Simulation summary

- substitutional P on W sites at the WSi2(110)/TaN(0001) interface (tetragonal WSi2, Ta-terminated WC-type TaN), area per solute 0.71 nm², supercell with 4:9 surface cells, rotation angle 0.2°, in-plane strains in TaN of 3.1% and 2.3%: PBEsol (remark: not checked against measurements; an idealized interface, with no sites tried inside the TaN) lowest segregation energy, referenced to a substitutional site in bulk WSi2 (negative values favour segregation) -3.38 eV
- Mo on the W site at the (103)[010] symmetric tilt grain boundary in C11b WSi2, areal solute density 1/1.00 nm⁻²: PBEsol (remark: not checked against measurements) lowest segregation energy, referenced to a substitutional site in bulk WSi2 (negative values favour segregation) -0.03 eV
- Ni substituting for Si at the coincidence interface of tetragonal WSi2(110) with Ti-terminated TiN(111), area per solute 0.71 nm², supercell with 4:9 surface cells, rotation angle 0.2°, in-plane strains in TiN of 1.2% and 0.4%: r2SCAN (remark: not checked against measurements; an idealized interface, with no sites tried inside the TiN) lowest segregation energy, referenced to a substitutional site in bulk WSi2 (negative values favour segregation) -0.42 eV